At the r2SCAN + transition-state theory level, H interstitial defect in amorphous InGaZnO₄, cooling rate = 270 K/ps (structure 4, 168 atoms per cell) (remark: a learned potential made the glass; the activation energy is too high, to judge by measurements) shows a log₁₀ D_eff (cm² s⁻¹) at 100 °C, accounting for trapping in charge state -1, with the Fermi level at the conduction-band minimum of -19.9, a log₁₀ D_eff (cm² s⁻¹) at 200 °C, accounting for trapping in charge state -1, with the Fermi level at the conduction-band minimum of -16.1, a log₁₀ D_eff (cm² s⁻¹) at 300 °C, accounting for trapping in charge state -1, with the Fermi level at the conduction-band minimum of -13.6 and a log₁₀ D_eff (cm² s⁻¹) at 400 °C, accounting for trapping in charge state -1, with the Fermi level at the conduction-band minimum of -11.9.